DFT results

Calculations on the reaction SiH4* → SiH3* + H* on Si-terminated tetragonal MoSi2(112) precovered with 12.1 O per nm² (1.24 nm² cell) with harmonic transition-state theory on r²SCAN+rVV10//rev-vdW-DF2 (remark: the same calculation in rev-vdW-DF2 missed its lab check on clean surfaces' barriers; the surface itself rearranges; the layer has a lower arrangement that the search missed; the barrier may be too high, as the path starts above the reactants' lowest state; the layer rearranges into a higher form than its reference, and a lower one may exist; may include a further rebuilding of the surface) yield a log10(k_f/s⁻¹) at 200 °C of 3.2, a log10(k_f/s⁻¹) at 300 °C of 4.7, a log10(k_f/s⁻¹) at 400 °C of 5.9 and a log10 of the reverse rate coefficient in s⁻¹ per surface site at 300 °C, for unit coverages of the reacting species of 1.7.